{"formula": "V_O near the Al2O3/GaAs(001) interface (Ga-terminated GaAs)", "case": "5.9 Å into the amorphous Al2O3 from interface 2, the lower cation-terminated (001) face of GaAs against Al2O3, at a site bonded to 3 Al", "xc": "TASK", "remark": "one site in one model; one charge is only metastable; includes a wider rearrangement of the stack; a lower structure may be missing; the same calculation in HSE06 missed its lab check", "transition level above valence band of GaAs (+2/+1) [eV]": 2.39}
{"formula": "H_i near the interface of Al0.25Ga0.75As grown pseudomorphically on GaAs(001)", "case": "7.0 Å into the GaAs from interface 2, bonded to 1 As + 1 Ga at charge +1, bonded to 1 Ga at charge -1", "xc": "HISS", "remark": "one site in one model; a metastable level in HSE06; its depth differs with its charge; the same calculation in HSE06 missed its lab check", "transition level above valence band of GaAs (0/-1) [eV]": 0.62}